According to r2SCAN meta-GGA, the (101) surface of Ta6MoIr (I4/mmm) (ending in Ta over Ta and Mo) has a WF of 3.81 eV.

According to r2SCAN meta-GGA, ScHf₃Si₄(012) (Pm) (top layer 2 Si, then 2 Hf) has a WF of 4.21 eV.

At the r2SCAN meta-GGA level, Ho₅Mg₂₄(211) (I-43m) (top layer Mg, then 2 Mg) shows a WF of 3.55 eV.

According to r2SCAN meta-GGA, Sc₃Ni₂Zn₃(10-10) (P-62m) (top layer half a layer of ScZn, then Zn) has a WF of 3.74 eV.